Calculated properties

- Ca4Se3 (#166), (11-20) biaxial strain, ε = +0.5%: PET-OMAD-S (machine-learned potential) strain energy 0.298 meV per atom, mean biaxial stress (tension positive) 0.348 GPa
- NbTa3C2 (C2/m), +3% biaxial strain in the (001) plane: MACE-MPA-0 (machine-learned potential) strain energy 35.45 meV per atom, mean biaxial stress (tension positive) 12.56 GPa
- Mo2Co5Rh (#38), (010) biaxial strain, ε = +1%: PET-OMat-S (machine-learned potential) strain energy 3.193 meV per atom, mean biaxial stress (tension positive) 4.216 GPa
- Ta2W5 (C2/m), +3% biaxial strain in the (001) plane, other dimensions held: CHGNet 0.3.0 (machine-learned potential) strain energy 49.71 meV per atom, mean biaxial stress (tension positive) 14.39 GPa
- SiGeS4 (#82), (100) biaxial strain, ε = -3%: SevenNet-l3i5 (machine-learned potential) strain energy 7.836 meV per atom, mean biaxial stress (tension positive) -1.799 GPa
- FeCoNi2B4 (Pm), -1.5% uniaxial strain along [100]: MACE-MPA-0 (machine-learned potential) strain energy 2.010 meV per atom, uniaxial stress σ (positive in tension) -5.590 GPa
- Sn2Ge5Se7 (R-3m), -3% biaxial strain in the (0001) plane: r2SCAN meta-GGA strain energy 13.25 meV per atom, mean biaxial stress (tension positive) -2.956 GPa
- Ag3LaGa2O6 (#12), +2% [100] uniaxial strain: PET-OMat-S (machine-learned potential) strain energy 2.232 meV per atom, uniaxial stress σ (positive in tension) 2.452 GPa
- YCrFeCoC (#47), (001) biaxial strain, ε = -4.5%: DFT-LDA (remark: doubtful) strain energy 71.74 meV per atom, mean biaxial stress (tension positive) -22.80 GPa
- stannic sulfide, freestanding sheet, in-plane strain: +3%, biaxial: r2SCAN meta-GGA strain energy 19.71 meV per atom, mean in-plane 2D stress (positive = tensile) 2.578 N/m
- NpPt (Cmcm), +2% biaxial strain in the (001) plane: PET-OMat-S (machine-learned potential) strain energy 3.287 meV per atom, mean biaxial stress (tension positive) 1.213 GPa
- Ba6SiGeO2 (#121), +1.5% [110] uniaxial strain: r2SCAN meta-GGA strain energy 1.099 meV per atom, uniaxial stress σ (positive in tension) 0.855 GPa
- rocksalt cobaltous oxide, (110) biaxial strain, ε = -0.8%: PET-OMat-S (machine-learned potential) (remark: not the ground state) strain energy 0.977 meV per atom, mean biaxial stress (tension positive) -2.057 GPa
- 21R-carborundum, [1-100], [0001] shear strain component = +6.75%: PET-OMat-S+D3(BJ) (machine-learned potential) strain energy 23.63 meV per atom, shear component of the stress tensor 10.92 GPa
- In5AsSb4 (#160), (0001) biaxial strain, ε = +3%: r2SCAN meta-GGA strain energy 17.04 meV per atom, mean biaxial stress (tension positive) 2.570 GPa
- lithium hexahydridoplatinate(IV) (#225), +1% [110] uniaxial strain: r2SCAN meta-GGA strain energy 0.110 meV per atom, uniaxial stress σ (positive in tension) 0.650 GPa
- CdHg3Zn3Te7 (#160), (0001) biaxial strain, ε = +1.2%: r2SCAN meta-GGA strain energy 2.267 meV per atom, mean biaxial stress (tension positive) 0.929 GPa
- cadmium hexafluorozirconate (#163), (0001) biaxial strain, ε = -1%: PET-MAD-S 1.6 (machine-learned potential) strain energy 0.273 meV per atom, mean biaxial stress (tension positive) -0.288 GPa
- Ba2LaNbO6 (#12), uniaxially strained by +3% along [010], zero transverse strain: r2SCAN meta-GGA (remark: doubtful: two programs disagree under PBEsol) strain energy 8.036 meV per atom
- PbMoF6 (#149), -3% [0001] uniaxial strain: CHGNet 0.3.0 (machine-learned potential) strain energy 0.881 meV per atom, uniaxial stress σ (positive in tension) -0.363 GPa
- Pb2ZrO2Se2 (I4/mmm), +3% uniaxial strain along [110]: PET-OMAD-S (machine-learned potential) strain energy 10.52 meV per atom, uniaxial stress σ (positive in tension) 5.468 GPa
- Ag2CeN2 (P-3m1), -2.4% biaxial strain in the (0001) plane: MACE-MPA-0 (machine-learned potential) strain energy 11.24 meV per atom, mean biaxial stress (tension positive) -4.892 GPa
- NiSi2 (Fm-3m), -1.5% biaxial strain in the (001) plane: DFT (PBEsol) (remark: doubtful) strain energy 2.256 meV per atom
- NiRh3Co4 (P4mm), -2.25% uniaxial strain along [110], other dimensions held: DFT (PBEsol) (remark: doubtful) strain energy 7.605 meV per atom
- hafnon (hafnium(IV) silicate), -1% [001] uniaxial strain: MACE-MPA-0 (machine-learned potential) strain energy 1.427 meV per atom, uniaxial stress σ (positive in tension) -4.173 GPa
- Ca3LaSe4 (#65), -2.25% [010] uniaxial strain: PET-OMAD-S (machine-learned potential) strain energy 5.420 meV per atom, uniaxial stress σ (positive in tension) -3.103 GPa
- Cu2ZnGeTe4 (#40), uniaxially strained by +1.5% along [010], zero transverse strain: DFT (PBEsol) strain energy 1.543 meV per atom, uniaxial stress σ (positive in tension) 1.284 GPa
- BaAl4 (#139), biaxially strained by +1.5% in the (001) plane, cell otherwise fixed: PET-OMAD-S (machine-learned potential) strain energy 3.545 meV per atom, mean biaxial stress (tension positive) 1.586 GPa
- InCuTiCl6 (P312), +1.5% biaxial strain in the (0001) plane, other dimensions held: DFT (PBEsol) strain energy 1.807 meV per atom, mean biaxial stress (tension positive) 0.916 GPa
- CaInAlSe4 (I-4), -2% biaxial strain in the (100) plane: SevenNet-l3i5+D3(BJ) (machine-learned potential) strain energy 3.478 meV per atom, mean biaxial stress (tension positive) -1.028 GPa
- HfTiSnS6 (R-3), +2.25% uniaxial strain along [11-20]: PET-OMat-S+D3(BJ) (machine-learned potential) strain energy 3.374 meV per atom, uniaxial stress σ (positive in tension) 2.274 GPa
- KHBr2 (#140), [001], [100] shear strain component = +4.5%: MACE-MPA-0 (machine-learned potential) strain energy 0.838 meV per atom, shear component of the stress tensor 0.206 GPa